Simulation summary

| formula | case | functional | remark | adsorption energy of the reacted state relative to the gas-phase molecule (negative if exothermic) [eV] |
|---|---|---|---|---|
| adsorbed SF6 on the clean p(2×2)-reconstructed Si0.5Ge0.5(100) surface with buckled dimers | coverage 0.82 per nm², reacted: split into SF3 (on Ge), F (on Ge) and 2 × F (on Si), 3 S-F bonds opened | r²SCAN+rVV10 | this method missed its lab check; one random arrangement of the alloy; other products may be lower | -7.37 |
| trisilylamine adsorbed on bare monoclinic HfO2(001) | coverage 0.95 per nm², reacted: split into Si3NH8 (on Hf and O) and H (on Hf), 1 Si-H bond opened | HSE06-D3//r²SCAN+rVV10 | not checked against measurements; the surface is metastable, as it has a lower form; other products may be lower | -3.15 |
| ZnEt2 adsorbed on AlN(0001), with three F for every four top Al atoms | coverage 1.00 per nm², reacted: split into ZnC2H5 (on F) and C2H5 (on Al), 1 Zn-C bond opened | RPBE-D3//r²SCAN+rVV10 | not checked against measurements; the slab has an unscreened polarization field; other products may be lower | -2.68 |
| SiHMe3 adsorbed on bare Cu2O(111) | coverage 0.81 per nm², reacted: split into SiC3H9 (on O) and OH (with O from the surface, unbound), 1 Si-H bond opened | RPBE-D3//r²SCAN+rVV10 | not checked against measurements; other products may be lower | -2.66 |
| BCl3 adsorbate on a GaN(10-10) slab whose top Ga each carry one F and whose top N each carry one H | coverage 1.01 per nm², reacted: split into BFCl2 (with F from the surface, unbound) and Cl (on Ga), 1 B-Cl bond opened | rev-vdW-DF2//r²SCAN+rVV10 | not checked against measurements; other products may be lower | -1.24 |
| SiH2I2 adsorbed on bare TiN(111), ending in Ti | coverage 1.08 per nm², reacted: split into SiH (on Ti), H (on Ti) and 2 × I (on Ti), 1 Si-H and 2 I-Si bonds opened | rev-vdW-DF2 | the same calculation in r2SCAN+rVV10 missed its lab check | -8.05 |
| SiMe3Cl adsorbed on hydroxylated monoclinic ZrO2(001), with 7.5 bridging OH per nm² | coverage 0.93 per nm², reacted: split into SiC3H9 (on O) and Cl (on Zr), 1 Si-Cl bond opened | HSE06-D3//r²SCAN+rVV10 | not checked against measurements; other products may be lower | -1.46 |
| InMe3 adsorbed on Ge(111), with one H on each top Ge atom | coverage 0.80 per nm², reacted: split into InC2H6 (on Ge) and CH4 (with H from the surface, unbound), 1 In-C bond opened | rev-vdW-DF2//r²SCAN+rVV10 | not checked against measurements; other products may be lower | -1.58 |
| SiMe3Cl adsorbed on bare anatase TiO2(001) | coverage 0.78 per nm², reacted: split into SiC3H9 (on O) and Cl (on Ti), 1 Si-Cl bond opened | HSE06-D3//r²SCAN+rVV10 | not checked against measurements; the real surface's reconstruction is left out; the surface is metastable, as it has a lower form; other products may be lower | -2.65 |
| F2 adsorbed on bare rutile SnO2(110) | coverage 0.78 per nm², reacted: split into 2 × F (on Sn), 1 F-F bond opened | r²SCAN+rVV10 | not checked against measurements; depends on the slab's thickness | -4.44 |
| iPrOH adsorbed on hydroxylated wurtzite ZnO(0001), with 5.6 bridging OH per nm² | coverage 0.92 per nm², reacted: split into C3H7O (on Zn) and H (on O), 1 O-H bond opened | HSE06-D3//r²SCAN+rVV10 | not checked against measurements; the slab has an unscreened polarization field; other products may be lower | -1.50 |
| XeF2/hydroxylated β-Ga2O3(010) with terminal and bridging OH coverages of 5.8 and 5.8 nm⁻² respectively | coverage 0.73 per nm², reacted: split into Xe (unbound) and 2 × F (on Ga), 2 Xe-F bonds opened | ωB97M-V//r²SCAN+rVV10 | not checked against measurements; other products may be lower | -1.70 |
| SiH2(NHtBu)2 adsorbed on bare bixbyite In2O3(111) | coverage 0.56 per nm², reacted: split into SiC8H21N2 (on In and O) and H (on O), 1 Si-H and 1 N-H bonds opened and 1 N-H bond formed | RPBE-D3//r²SCAN+rVV10 | not checked against measurements; electrons probably enter the slab's conduction band, so it's sensitive to the cell and method; other products may be lower | -3.77 |
| clean amorphous Al2O3 with adsorbed HBr | coverage 0.90 per nm², reacted: split into Br (on Al) and H (on O), 1 Br-H bond opened | RPBE-D3//r²SCAN+rVV10 | not checked against measurements; one small patch, and a learned potential made the glass; other products may be lower | -2.17 |
| SiMe3(NMe2) adsorbed on GaAs(110), with one OH on each top Ga and one H on each top As | coverage 0.74 per nm², reacted: SiC5H16N (with H from the surface, unbound) | HSE06-D3//r²SCAN+rVV10 | not checked against measurements; the surface is metastable, as it has a lower form; other products may be lower | -1.52 |
| WCl6 adsorbed on Si(100)-(2×1) with one OH and one H per dimer, all OH on the same side of the row | coverage 0.85 per nm², reacted: WHCl6 (with H from the surface, on Si) | rev-vdW-DF2//r²SCAN+rVV10 | not checked against measurements; the surface is metastable, as it has a lower form; other products may be lower | -0.75 |
| HBr on clean IrO2(110) | coverage 0.83 per nm², reacted: split into Br (on Ir) and H (on O), 1 Br-H bond opened | r²SCAN+rVV10 | this method missed its lab check; the thin slab distorts | -3.19 |